DFT results

Within PBE0-D3(BJ)//ωB97X-D3(BJ), the gas-phase dissociative ionization e⁻ + Ru(EtCp)Et(CO)2 → Ru(EtCp)Et(CO) + CO⁺ + 2 e⁻ (remark: not checked against measurements) is found to have a thermochemical threshold at 0 K of 15.62 eV.

Within r²SCAN, an In vacancy with added H near the interface of amorphous HfO2 on amorphous In3GaZn2O8 (3.2 Å into the amorphous In3GaZn2O8 from interface 1) (remark: one site in one model; one charge is only metastable; the glass itself may hold the carrier; includes a wider rearrangement of the stack; the same calculation in HSE06 missed its lab check) is found to have a Fermi level above the amorphous In$_{3}$GaZn$_{2}$O$_{8}$ VBM at which charge states +2 and +1 have equal formation energy of -0.07 eV and a Fermi level above the amorphous In$_{3}$GaZn$_{2}$O$_{8}$ VBM at which charge states +1 and 0 have equal formation energy of -0.26 eV.

P replacing Al (P$_{Al}$) in AlN (charge -1, spin 1/2, about Cs symmetry, nucleus: P with 2 N at 1.77 Å, part of the defect and with the most spin) was studied in DD-PBE0 on HSE06 geometries (remark: this charge is never the stable one; the isotropic part lacks core polarization), where its ³¹P isotropic hyperfine interaction a$_{iso}$ equals 483 MHz and its axial hyperfine parameter b of phosphorus-31 (with A∥ = a + 2b) equals 224 MHz.

Within rev-vdW-DF2, Rh(C$_{2}$H$_{4}$) adsorbed on the Al/Rh-terminated RhAl(110) surface is found to have a net QTAIM charge on the adsorbate of -0.85 e, a ΔΦ$_{ads}$ at an area of 1.01 nm² per adsorbate of -0.44 eV and a highest harmonic wavenumber of the adsorbate of 3108 1/cm.

Within r2SCAN + Landauer transport, Si at the (11-23)[1-100] symmetric tilt grain boundary in hcp Ru (substituting for Ru, 3.63 solute atoms per nm²) (remark: this method missed its lab check on pure metals' clean boundaries; the solute changed the boundary's structure; may not be converged) is found to have an excess specific resistance relative to the clean boundary of 0.169 fΩ m², an AR of 0.819 fΩ m², an average reflection probability R of 58.8 % and a specific Landauer conductance (per unit area) of 0.7178 ×10¹⁵ S/m².

Within PW6B95-D3(BJ)//ωB97X-D3(BJ), the reactant complex of the gas-phase reaction HfCp2Cl2 + Si(O)(OSiH3)2 → Hf(OSiCl(OSiH3)2)Cp2Cl (singlet; second reactant: a molecular model of a silanone, which is an Si=O; surface modeled: silica) (remark: not checked against measurements) is found to have an enthalpy minus the summed enthalpies of the isolated reactants, all at 298 K of -81.1 kJ/mol.

An F atom (in FXe; bonded to Xe; accepting an H bond from O) of reacted XeF2 (split into FXe (on O) and F (on Si)) on dehydrated amorphous SiO$_{2}$ with strained, exposed Si sites and 1.4 free OH/nm² (at a coverage of 0.69/nm²) was studied in PBEsol ΔSCF on r2SCAN+rVV10 geometries (remark: not checked against measurements; one small patch, and a learned potential made the glass; the surface is metastable, as it has a lower form; other products may be lower), where its ΔBE(F 1s) vs. F bonded to Xe in XeF$_{2}$(g) equals -1.13 eV.

H$_{2}$S adsorbed on chlorinated rutile TiO$_{2}$(110) with 2.6 terminal and 2.6 bridging Cl per nm² (adsorbed as the whole molecule, 0.87 per square nanometre) was studied in r2SCAN+rVV10 (remark: not checked against measurements; depends on the slab's thickness), where its E$_{ad}$ (negative values indicate attraction to the surface) equals -0.92 eV.

Within rev-vdW-DF2, Ni(CH3N(CH3)CH2CHN(CH3)CH3)Cl2 adsorbed on Al/Ni-terminated NiAl(110) (remark: some starts fell apart, so it may be short-lived) is found to have a smallest bond length between Ni of the adsorbate and Al of the surface of 2.35 angstrom, a nearest-neighbor distance from adsorbate Ni to surface Ni of 2.35 angstrom, a smallest bond length between C of the adsorbate and Al of the surface of 2.07 angstrom, a smallest bond length between N of the adsorbate and Al of the surface of 2.22 angstrom, a smallest bond length between Cl of the adsorbate and Al of the surface of 2.29 angstrom and a smallest bond length between Cl of the adsorbate and Ni of the surface of 2.44 angstrom.

Within DD-r2SCAN, Ni at a substitutional site (Ni$_{C}$) in cubic C (space group Fd-3m) (total spin moment of 1 μB in the +1 charge state and 2 μB in the 0 charge state) (remark: the spin is unsure) is found to have a trap level E$_{t}$ − E$_{v}$ (+/0) of 1.49 eV and a trap depth E$_{c}$ − E$_{t}$ (+/0) of 4.10 eV.

A surface O atom (bonded to Zn, and to Si of the adsorbate; 0.1 Å above the adsorbate-free surface's top heavy atom) beside the adsorbed product of the step O-H* + SiMe3(NMe2) → O-SiMe3* + HNMe2 on hydroxylated w-ZnO(0001) with a bridging OH coverage of 5.6 nm⁻² (at a coverage of 0.92/nm²) was studied in HSE06 ΔSCF on r2SCAN+rVV10 geometries (remark: its lab check passed, but had no case like this; the slab has an unscreened polarization field; the slab's own field lowers the top's lines by roughly 0.2 eV against the substrate's; the product may have lower forms), where its O 1s binding energy (referenced to the vacuum level of the adsorbate-free surface, calibrated to one measured line) equals 533.64 eV and its O 1s CLS relative to the substrate component equals 0.53 eV.

Within HISS, Li replacing Ga (Li$_{Ga}$) in GaN (total spin moment of 1 μB in the -1 charge state and 0 μB in the -2 charge state) (remark: such values missed their lab check) is found to have a photoluminescence linewidth at 0 K for recombination of a conduction-band electron with the defect in charge state -1 of 0.49 eV and a PL FWHM (0 K, hole capture, initial charge -2) of 0.45 eV.

the elementary step Al(CH$_{3}$)$_{3}$Cl* + Ti(CH$_{3}$)Cl$_{2}$* → Ti(CH$_{3}$)$_{2}$Cl$_{2}$* + Al(CH$_{3}$)$_{2}$Cl* on Al-terminated Al$_{3}$Ti(110) was studied in harmonic transition-state theory on rev-vdW-DF2 (remark: this method missed its lab check on barriers; an adsorbate has partly split; the saddle is only one stage's, and another may be higher; DFT didn't follow the whole path), where its base-10 logarithm of the per-site reverse rate constant in s⁻¹ at 300 °C and unit coverages equals 6.2.

Within PBE0-D3(BJ)//ωB97X-D3(BJ), the removal of one chlorine atom from an isolated WClBr3 molecule to leave WBr3 (remark: not checked against measurements) is found to have a BDE(0 K) of 3.90 eV.

Br⁻ formation from gaseous CrOBr$_{2}$ by electron-induced ion-pair dissociation, leaving CrOBr⁺ was studied in PBE0-D3(BJ)//ωB97X-D3(BJ) (remark: not checked against measurements; a ground state's spin is unsure), where its thermochemical threshold at 0 K equals 8.87 eV.

Within ωB97X-D3(BJ), gaseous NsBu2⁻ (singlet, anion of: di-sec-butylaminyl radical) is found to have a Hirshfeld q$_{min}$(CH$_{3}$) of -0.10 e, a maximum Hirshfeld group charge q$_{max}$(CH$_{3}$) of -0.07 e, a Hirshfeld charge per CH$_{2}$ group of -0.07 e, a Hirshfeld charge per CH group of -0.06 e and a net Hirshfeld charge on the N atom of -0.40 e.

Within DD-r2SCAN, Ir replacing Hf (Ir$_{Hf}$) in m-HfO$_{2}$ (total spin moment of 1 μB in the 0 charge state and 0 μB in the -1 charge state) (remark: such values missed their lab check) is found to have a vertical optical emission energy, conduction band to defect, charge 0 before capture of 2.65 eV and a vertical photoionization energy for electron emission from charge state -1 of 4.42 eV.

An O atom (bonded to 1 In, 1 Ga and 1 Zn; to 1 In, 1 Ga and 2 Zn without the defect; 2.72 Å from the defect) at an O vacancy (charge 0; the missing O was bonded to 2 In and 1 Zn; nearest metals In at 1.6 Å, In at 1.7 Å, Zn at 2.2 Å, Ga at 3.2 Å and Zn at 3.3 Å) in amorphous InGaZnO$_{4}$ with a low mass density of 5.24 g cm⁻³ was studied in HSE06 on r2SCAN geometries (remark: such values missed their lab check; a learned potential made the glass), where its ¹⁷O C_Q equals 4.61 MHz.

Within optB88-vdW on rev-vdW-DF2 geometries, an ordered monolayer of the thiol C11H24OS (R-SH → RS* + ½ H2, R = 11-hydroxyundecyl) on bare W(110) surface (molecular coverage 3.54 nm⁻², 1 per periodic cell) (remark: not checked against measurements; noisy by about 0.05 eV) is found to have a Φ$_{bare}$ of 5.05 eV.

Within PBEsol on r2SCAN+rVV10 geometries, an isolated slab with 6 metal-atom layers built from bulk P42/nmc ZrO$_{2}$ in the (110) orientation (2×1 slab supercell, both faces clean, symmetry constraints on, (hkl) in the 3.6 × 3.6 × 5.2 Å setting) (remark: not checked against measurements) is found to have a bulk energy of the parent phase with respect to monoclinic P21/c bulk of 78.7 meV per cation.

BuPO3H2 adsorbed on Si(100)-(2×1), with one OH and one H on each dimer, and every OH on the same side of the row (coverage 0.42 per nm², intact) was studied in rev-vdW-DF2//r2SCAN+rVV10 (remark: not checked against measurements), where its E$_{ad}$ (negative values indicate attraction to the surface) equals -1.13 eV.

Within PBE0-D3(BJ)//ωB97X-D3(BJ), gaseous MoOF (name: fluorooxomolybdenum) (remark: not checked against measurements) is found to have a VIE of 8.68 eV, an adiabatic IE of 8.53 eV, a vertical electron affinity (VEA) of 1.10 eV, an AEA of 1.13 eV and an anion vertical detachment energy of 1.17 eV.

the short-circuited NbN(111)/wz-Zn$_{0.67}$Mg$_{0.33}$O(0001)/NbN(111) heterostructure with each electrode terminated by its N plane (monodomain ordered-alloy ferroelectric (zigzag minority-cation chains) 8 cation layers thick, B1 NbN constrained to its in-plane lattice, abrupt interfaces) was studied in r2SCAN+rVV10 (remark: not checked against measurements; an electrode reconstructed), where its mid-film strain along the film normal, referenced to bulk with identical in-plane lattice constants equals 0.1 %.

Within harmonic transition-state theory on RPBE//rev-vdW-DF2, the reaction NbHCp2* → NbH(Cp)* + (Cp)* on Si-terminated NbSi2(10-12) (remark: the barrier may be far too high, as the path may not begin at the reactant's lowest pose; the saddle is mainly another motion than the bond's breaking) is found to have a log₁₀ of the forward rate constant k$_{f}$ (s⁻¹) at 200 °C of -0.5, a log₁₀ of the forward rate constant k$_{f}$ (s⁻¹) at 300 °C of 1.9, a log₁₀ of the forward rate constant k$_{f}$ (s⁻¹) at 400 °C of 3.6 and a base-10 logarithm of the per-site reverse rate constant in s⁻¹ at 300 °C and unit coverages of -8.3.